Task: estimate the RPBE//r2SCAN+rVV10 result for the reaction Ru(EtCp)(NC4H4) → Ru(EtCp)* + NC4H4* (Ru(EtCp)(NC4H4) = (ethylcyclopentadienyl)(pyrrolyl)ruthenium) on clean Co(0001) surface (slab cell with a surface area of 0.84 nm²) (remark: r2SCAN+rVV10 missed its lab check on barriers; crowded by its periodic images; from a constrained structure, not a true saddle; the adsorbed molecule has a nearly broken bond).
Answer: activation barrier (from the adsorbed state) 0.65 eV